Computed values

BaRh6Si4 (P-6m2) by r2SCAN meta-GGA → bulk modulus K 187 GPa
PaHBr2 (P6_3/mmc) by r2SCAN+rVV10 → Pa magnetic moment 1.16 Bohr magnetons, H magnetic moment 0.03 Bohr magnetons
strontium gallium tin arsenide Sr2GaSnAs (P2_1/m) by r2SCAN+rVV10 → interband threshold energy Eib 0.67 eV, solar absorptance αs (opaque) 60 %, fraction of daylight transmitted by a 10-nm-thick film 37 %, hyperbolic bandwidth 0.00 eV, average interband dielectric loss factor ε″ over the 800–2500 nm band 9.3
Ag-Au-In compound Ag4AuIn (Cmmm) by r2SCAN meta-GGA → modulus of rigidity (G) 25.9 GPa, elastic modulus (E) 71.8 GPa, Poisson's ratio 0.38, density 11.4 g/cm^3, K 102 GPa, Ranganathan–Ostoja-Starzewski anisotropy index 1.4
W3Mo4Cr (P4/mmm) by r2SCAN meta-GGA → average interband dielectric loss factor ε″ over the 800–2500 nm band 36
Sc6AlSb2 (P-62m) by r2SCAN meta-GGA → 3d-projected electron count per Sc site in the occupied bands 1.9, occupied Sc 3d band center relative to the Fermi level -1.56 eV, 3p-projected electron count per Al site in the occupied bands 2.9, occupied Al 3p band center relative to the Fermi level -1.81 eV, 5s-projected electron count per Sb site in the occupied bands 1.6, occupied Sb 5s band center relative to the Fermi level -10.18 eV
Sc6As2PTe3 (C2/m) by r2SCAN meta-GGA → ⟨q_Bader⟩(Sc) 1.62 e, ⟨q_Bader⟩(As) -1.86 e, ⟨q_Bader⟩(P) -2.03 e, ⟨q_Bader⟩(Te) -1.32 e
Hf-W-Ni compound Hf9W4Ni (P6_3/mmc) by r2SCAN meta-GGA → electronic DOS at the Fermi energy 0.91 per eV per atom
LaPdSb2 (P4/nmm) by r2SCAN+rVV10 → Re(ε) at 633 nm -0.88, Im(ε) at 633 nm 9.8
Eu-Au-Ga-Al compound EuAu2GaAl (P4/nmm), recoil-free γ-ray resonance absorption by europium-151 by r2SCAN meta-GGA → Eu isomer shift relative to EuF3 -9.5 mm/s, quadrupolar coupling constant at the Eu nucleus 5.89 mm/s, principal component of the electric field gradient at the europium site 4.69 ×10²¹ V/m², Eu quadrupolar asymmetry parameter ηQ 0.01
silver indium molybdenum oxide AgInMo2O8 (C2) by r2SCAN meta-GGA → Ag 4d PDOS at EF (states/eV/Ag atom) 0.42, In 5s PDOS at EF (states/eV/In atom) 0.082, In 5p PDOS at EF (states/eV/In atom) 0.015, Mo 4d PDOS at EF (states/eV/Mo atom) 0.21, O 2p PDOS at EF (states/eV/O atom) 0.049
EuTl3 (P63/mmc) by r2SCAN meta-GGA → density of states at the Fermi level with spin-orbit coupling 0.72 per eV per atom
MnZr4S8 (R-3m) by r2SCAN meta-GGA → ρλ figure of merit along the worst transport axis 59.9 ×10⁻¹⁶ Ω m²
Ca-La-Cu-Sn compound CaLaCuSn (F-43m) by r2SCAN meta-GGA → lightness in the CIE L*a*b* color space 78, a* (CIELAB colour) -5, CIELAB b* -6, colour coordinate C* (CIELAB) 7
potassium plutonium molybdenum oxide KPuMo2O8 (P-3m1) by r2SCAN meta-GGA → energy above the hull (EAH) 39 meV atom⁻¹, cohesive energy (E_coh) 5.68 eV/atom, density 4.32 g/cm^3, formation enthalpy with spin-orbit coupling -2.493 eV/atom
spinel ZnIn2O4 (Fd-3m) by r2SCAN meta-GGA → Pugh ratio (K/G) 2.43, P-wave velocity VP 6.02 km/s, shear wave velocity 3.10 km/s, Debye-averaged speed of sound 3.47 km/s, Debye temperature (ΘD) 443 K, κL,min 1.2 W/m·K